formula	symmetry	theory	result
wurtzite-kesterite Ag2ZnSiS4	-	r2SCAN	powder SHG coefficient 7.39 pm/V; maximum second-order NLO coefficient d for co-polarized fundamental and SH waves 14.5 pm/V; Miller's delta 0.066 pm/V
monoclinic MgZn3O4	Cm, #8	r2SCAN	powder SHG coefficient 5.15 pm/V; maximum second-order NLO coefficient d for co-polarized fundamental and SH waves 10.5 pm/V; Miller's delta 0.232 pm/V
cubic Al4SbAs3	P-43m, #215	r2SCAN	powder SHG coefficient 26.5 pm/V; maximum second-order NLO coefficient d for co-polarized fundamental and SH waves 36.2 pm/V; index of refraction 2.969; Miller's delta 0.056 pm/V
orthorhombic C2H6KN4O4P	Fdd2, #43	r2SCAN	powder SHG coefficient 0.83 pm/V; maximum second-order NLO coefficient d for co-polarized fundamental and SH waves 1.22 pm/V; Miller's delta 0.220 pm/V
orthorhombic AgPtPS2	Cmc21, #36	r2SCAN	powder SHG coefficient 93.0 pm/V; maximum second-order NLO coefficient d for co-polarized fundamental and SH waves 161 pm/V; Miller's delta 0.042 pm/V
rhombohedral CdAl4As4S	R3m, #160	r2SCAN	powder SHG coefficient 21.9 pm/V; maximum second-order NLO coefficient d for co-polarized fundamental and SH waves 31.6 pm/V; Miller's delta 0.074 pm/V
BaSrAuSb	F-43m	r2SCAN	powder SHG coefficient 53.6 pm/V; maximum second-order NLO coefficient d for co-polarized fundamental and SH waves 73.2 pm/V; index of refraction 4.064; Miller's delta 0.014 pm/V
ScHfTaO6	P42nm	r2SCAN	powder SHG coefficient 0.64 pm/V; maximum second-order NLO coefficient d for co-polarized fundamental and SH waves 0.68 pm/V; Miller's delta 0.013 pm/V
pabstite (BaSnSi3O9)	-	r2SCAN	powder SHG coefficient 0.41 pm/V; maximum second-order NLO coefficient d for co-polarized fundamental and SH waves 0.60 pm/V; Miller's delta 0.077 pm/V
rhombohedral CaSc2HfS6	R3, #146	r2SCAN	powder SHG coefficient 11.0 pm/V; maximum second-order NLO coefficient d for co-polarized fundamental and SH waves 16.4 pm/V; Miller's delta 0.056 pm/V
monoclinic Ba2GeS5	Cm, #8	r2SCAN	powder SHG coefficient 13.7 pm/V; maximum second-order NLO coefficient d for co-polarized fundamental and SH waves 23.9 pm/V; Miller's delta 0.220 pm/V
tetragonal Cd4BeS5	I-4, #82	r2SCAN	powder SHG coefficient 10.8 pm/V; maximum second-order NLO coefficient d for co-polarized fundamental and SH waves 14.7 pm/V; Miller's delta 0.122 pm/V
orthorhombic Ba3GeO4	Pmn21, #31	r2SCAN	powder SHG coefficient 1.70 pm/V; maximum second-order NLO coefficient d for co-polarized fundamental and SH waves 2.69 pm/V; Miller's delta 0.054 pm/V
monoclinic AgScV2O7	C2, #5	r2SCAN	powder SHG coefficient 4.66 pm/V; maximum second-order NLO coefficient d for co-polarized fundamental and SH waves 6.65 pm/V; Miller's delta 0.101 pm/V
monoclinic CsNa2Be6(BO3)5	C2, #5	r2SCAN	powder SHG coefficient 0.39 pm/V; maximum second-order NLO coefficient d for co-polarized fundamental and SH waves 0.63 pm/V; Miller's delta 0.139 pm/V
trigonal S (elemental sulfur)	P3221, #154	r2SCAN	powder SHG coefficient 0.27 pm/V; maximum second-order NLO coefficient d for co-polarized fundamental and SH waves 0.39 pm/V; Miller's delta 0.003 pm/V